First-principles data

| crystal | space group | case | measured | functional | result |
|---|---|---|---|---|---|
| red copper oxide | Pn-3m, #224 | (110) in-plane biaxial strain of +2.4%, no out-of-plane cell relaxation | - | rigid-ion Morse (force field) | energy relative to the unstrained cell 9.987 meV/atom; mean in-plane stress, positive in tension 4.814 GPa |
| alpha-quartz germanium(IV) oxide | - | - | band gap 6.6 eV (hexagonal, quartz type) | WC | computed band gap 2.95 eV |
| ordered NaCl0.8Br0.2 | I4/mmm, #139 | - | - | DFT (PBEsol) | static permittivity 6.4 |
| K2PtBr4 | P4/mmm | - | - | DFT (r2SCAN) | volume 34.0 Å³ per atom |
| Ba2TiSnO6 | P4/mmm, #123 | ε_[001] = +2%, uniaxial | - | rigid-ion Morse (force field) | volume 13.5 Å³ per atom |
| ordered In0.75Sc0.25N | R3m, #160 | - | - | DFT (PBE) | computed band gap 0.49 eV |
| scandium orthotantalate | Cmmm, #65 | under biaxial strain of -1.2% in the (001) plane | - | DFT (PBE) | lowest optical phonon at the zone centre (negative if imaginary) -57.34 cm⁻¹; mean electronic relative permittivity 5.298 |
| germanium carbide | P3m1, #156 | under biaxial strain of -4.5% in the (0001) plane | - | GFN1-xTB (tight binding) | lowest optical phonon at the zone centre (negative if imaginary) 87.03 cm⁻¹ |